Formula	Space group	System	Theory	Remark	HSE06+MBD-FI exfoliation energy [meV Å⁻²]
Na$_2$H$_4$TeO$_6$	C2/m	scheme: MBD-FI, parts: layers	HSE06+MBD-FI (on r2SCAN+rVV10's structures)	unreliable with an alkali metal	53.8
CuAl$_2$O$_3$(OH)	P2$_1$/m	scheme: MBD-FI, parts: layers	HSE06+MBD-FI (on r2SCAN+D4's structures)	-	106.7
VO2(IO3)	Pc	scheme: MBD-FI, parts: layers	HSE06+MBD-FI (on r2SCAN+D4's structures)	-	31.0
LiSn$_2$O$_3$(OH)$_3$	Cm	scheme: MBD-FI, parts: layers	HSE06+MBD-FI (on r2SCAN+rVV10's structures)	unreliable with an alkali metal	88.5
PbSbTeSeI	P321	scheme: MBD-FI, parts: layers	HSE06+MBD-FI (on r2SCAN+rVV10's structures)	-	9.0
BeSO$_4$	R-3	scheme: MBD-FI, parts: layers	HSE06+MBD-FI (on r2SCAN+rVV10's structures)	-	10.7
LiVO$_2$(OH)$_2$	P1	scheme: MBD-FI, parts: layers	HSE06+MBD-FI (on r2SCAN+rVV10's structures)	unreliable with an alkali metal	49.1
Zn(NH$_2$)F	Pmm2	scheme: MBD-FI, parts: layers	HSE06+MBD-FI (on r2SCAN+rVV10's structures)	-	38.4
Bi$_2$Cr$_5$O$_{18}$	C2	scheme: MBD-FI, parts: layers	HSE06+MBD-FI (on r2SCAN+rVV10's structures)	-	13.0
Cd2Al4Cr3Te12	C2/m	scheme: MBD-FI, parts: layers	HSE06+MBD-FI (on r2SCAN+rVV10's structures)	-	11.7
InGaS$_3$	P3c1	scheme: MBD-FI, parts: layers	HSE06+MBD-FI (on r2SCAN+rVV10's structures)	-	12.9
Si$_4$B$_2$O$_{11}$	C2/m	scheme: MBD-FI, parts: layers	HSE06+MBD-FI (on r2SCAN+rVV10's structures)	-	5.0
Ge$_2$Si$_5$H$_2$	Cm	scheme: MBD-FI, parts: layers	HSE06+MBD-FI (on r2SCAN+D4's structures)	-	4.7